Calculated properties

Y$_2$CoAlO$_6$ in P2$_1$/c
functional: DFT (PBE)
compression modulus: 192 GPa

LiCa2Ga in Fm-3m
functional: DFT (r2SCAN)
ρ: 2.49 g/cm³
energy relative to the most stable decomposition products: -3 meV/atom
atomization energy per atom: 2.45 eV/atom
total DOS at the Fermi energy: 0.55 per eV per atom

Ba$_2$Cu$_3$O$_4$Cl$_2$ in I4/mmm
functional: hybrid DFT (HSE06)
calculated electronic band gap: 2.52 eV

AgAl$_2$I$_7$ in Fdd2, no spin
functional: DFT (PBE)
ρ: 2.34 g/cm³
atomization energy per atom: 2.47 eV/atom